## BaAl2ZrO6 (space group R32), constrained to the BaAl2TiO6 lattice
PBEsol results
hole mass (harmonic mean over directions): 0.956 m_e

## CH4N2Se (space group Pmc21)
r2SCAN+D3(BJ) results
hole mass (harmonic mean over directions): 1.129 m_e

## Sr2OPo (space group P4/nmm)
r2SCAN results
hole mass (harmonic mean over directions): 0.615 m_e
shear modulus (Hill average): 21.20 GPa
Young's modulus (Hill average): 54.84 GPa
elastic constant C11: 73.82 GPa
elastic constant C12: 58.13 GPa

## Au3AsSe3 (space group R3c)
PBEsol results
hole mass (harmonic mean over directions): 0.484 m_e

## cubic Ba2BiTaO6 (space group Fm-3m)
MVS results
hole mass (harmonic mean over directions): 0.354 m_e

## InGa3Al2N6 (space group C222)
SG4 results
hole mass (harmonic mean over directions): 0.419 m_e

## C3H7PO2 (space group P-1), pressure: 1 GPa
rVV10 results
hole mass (harmonic mean over directions): 2.038 m_e

## CB4Cl6O (space group R3m), pressure: 0.5 GPa
optB88-vdW results
remark: doubtful
hole mass (harmonic mean over directions): 6.403 m_e

## In3Al2Ga2Sb2As5 (space group Cm)
r2SCAN results
hole mass (harmonic mean over directions): 0.094 m_e

## MgLi2SnS4 (space group P-42m)
PBEsol results
remark: doubtful
hole mass (harmonic mean over directions): 0.700 m_e

## Pb4ZnS5 (space group I4)
PBEsol results
remark: doubtful
hole mass (harmonic mean over directions): 0.416 m_e

## strontium orthovanadate (Sr3V2O8) (space group C2/m)
r2SCAN results
remark: doubtful
hole mass (harmonic mean over directions): 2.172 m_e